Calculated properties

r²SCAN+U run on Ce1 Hf1 O6 V2 [P1, No. 1] finished: 5d orbital population per Ce atom (occupied states) = 1.2, VBM-referenced center of mass of the occupied Ce 5d partial DOS = -5.41 eV, 4f orbital population per Ce atom (occupied states) = 1.2, VBM-referenced center of mass of the occupied Ce 4f partial DOS = -0.35 eV, 5d orbital population per Hf atom (occupied states) = 1.7, VBM-referenced center of mass of the occupied Hf 5d partial DOS = -5.82 eV
r2SCAN meta-GGA run on Ca1 Rh2 Si1 [P63/mmc, No. 194] finished: avg. Bader charge (Ca) = 1.36 e, avg. Bader charge (Rh) = -1.00 e, avg. Bader charge (Si) = 0.65 e